| Crystal | Symmetry | System | Functional | Computed band gap [eV] |
|---|---|---|---|---|
| InSbTe<sub>2</sub>(11-20) surface | R3m | film 6.4 angstroms in thickness | MGGAC | 0.0 |
| C<sub>3</sub>Mo<sub>2</sub>W<sub>4</sub>(010) surface | Cm | film 4.5 angstroms in thickness | r²SCAN | 0.0 |